DFT results

[r²SCAN+rVV10] polar o-Hf₀.₅Zr₀.₅O₂ with 6.25% of the cations replaced by Mg and 3.12% of the O sites left vacant as compensation, (111) film, εxx = εyy = 0%, single SQS cell (Hf₁₅Zr₁₅Mg₂O₆₂), lowest unconstrained switching pathway found, 32 f.u. switched: cell volume per cation at the saddle point = 33.37 Å³, calculated E_gap (at the transition state) = 4.45 eV
[r²SCAN+rVV10] wurtzite Al0.75Sc0.25N with As on 8.33% of the anion sites, stress-free, one quasi-random Al36Sc12N44As4 cell, lowest unconstrained path found for polarization reversal in 48 formula units: cell volume per cation at the saddle point = 24.19 Å³, (c/a)_TS = 1.543, calculated E_gap (at the transition state) = 1.80 eV
[r²SCAN+rVV10] wurtzite ZnS with Cd on 4.17% of the cation sites, stress-free, one quasi-random Zn46Cd2S48 cell: cell volume normalized per cation site = 39.16 Å³, lattice constant ratio (c/a) = 1.642, internal parameter u averaged over the cell = 0.3740
[r²SCAN+rVV10] polar orthorhombic (Pca21) ZrO₂ with N on 3.12% of the anion sites and compensating vacancies on 1.56% of the O sites, biaxially strained (-2%) (001) film, Zr₃₂O₆₁N₂ cell, single-domain reversal with the polar and non-polar spacer layers swapping roles: cell volume per cation at the saddle point = 33.13 Å³, calculated E_gap (at the transition state) = 3.41 eV
[r²SCAN+rVV10] polar orthorhombic (Pca21) Hf₀.₅Zr₀.₅O₂ with Y on 6.25% of the cation sites and Ta on 6.25% of the cation sites, epitaxially strained to the (001) plane of the polar phase at -2% biaxial strain, in its own lowest-energy orientation, single Hf₁₄Zr₁₄Y₂Ta₂O₆₄ SQS: cell volume normalized per cation site = 33.61 Å³, half the trace of the in-plane stress tensor (tensile positive) = -0.8 GPa
[r²SCAN+rVV10] Hf₀.₅Zr₀.₅O₂:(La,H) in the polar Pca2₁ phase, 6.25% cation-site La and 3.12% anion-site H, cell and ions relaxed to zero stress, single Hf₁₅Zr₁₅La₂O₆₂H₂ SQS cell: cell volume normalized per cation site = 34.10 Å³, average polar anion displacement relative to the fluorite structure = 0.281 Å
[r²SCAN+rVV10] S-for-anion substituted Pca21 Hf₀.₅Zr₀.₅O₂, 1.56% of the anion sites, stress-free, single Hf₁₆Zr₁₆O₆₃S special quasirandom structure, collective polarization reversal through the Pbcm intermediate with oxygen crossing the cation planes: cell volume per cation at the saddle point = 33.03 Å³, calculated E_gap (at the transition state) = 3.85 eV
[r²SCAN+rVV10] tetragonal P42/nmc HfO₂ with Al and W substituting 12.5% and 6.25% of the cations, respectively, cell and ions relaxed to zero stress, single Hf₂₆Al₄W₂O₆₄ SQS cell (remark: the tetragonal cell is distorted, and is tetragonal only on average): cell volume normalized per cation site = 32.66 Å³
[r²SCAN+rVV10] antipolar orthorhombic (Pbca) ZrO2 with N on 1.56% of the anion sites and F on 1.56% of the anion sites, Zr₃₂O₆₂NF periodic cell, no epitaxial constraint, relaxed lattice: cell volume normalized per cation site = 33.74 Å³
[r²SCAN+rVV10] wurtzite Al0.67Sc0.33N with Ca on 8.33% of the cation sites and Hf on 8.33% of the cation sites, stress-free, one quasi-random Al24Sc16Hf4Ca4N48 cell, lowest unconstrained path found for polarization reversal in 48 formula units: cell volume per cation at the saddle point = 24.07 Å³, (c/a)_TS = 1.329, calculated E_gap (at the transition state) = 1.81 eV
[r²SCAN+rVV10] tetragonal P42/nmc Hf₀.₅Zr₀.₅O₂ with Pr substituting 18.8% of the cation sites and charge-compensating vacancies on 4.69% of the O sites, cell and ions relaxed to zero stress, single Hf₁₃Zr₁₃Pr₆O₆₁ SQS cell (remark: the tetragonal cell is distorted, and is tetragonal only on average; nearer to cubic than to tetragonal): cell volume normalized per cation site = 34.79 Å³
[r²SCAN+rVV10] polar orthorhombic (Pca21) Hf₀.₅Zr₀.₅O₂ with Sr on 6.25% of the cation sites and Ta on 12.5% of the cation sites, mechanically free, single SQS configuration Hf₁₃Zr₁₃Ta₄Sr₂O₆₄, uniform polarization flip, spacer layers turn polar and polar layers turn into spacers (remark: another path to the same state is lower): cell volume per cation at the saddle point = 35.95 Å³, calculated E_gap (at the transition state) = 4.32 eV